DFT results

We ran r2SCAN+rVV10//rev-vdW-DF2 on the decomposition of surface-bound Ir(CH₂CHCH₂)₃ to surface-bound Ir(CH₂CHCH₂)₂(CH₂CCH₂) and H on Ir(211) with 7.7 coadsorbed O atoms per nm² (in-plane cell area 1.82 nm²) (remark: the same calculation in rev-vdW-DF2 missed its lab check on clean surfaces' barriers) and found that its activation barrier from the adsorbed reactant is 0.46 eV and its energy of the transition state relative to the gas-phase reactant is -2.17 eV.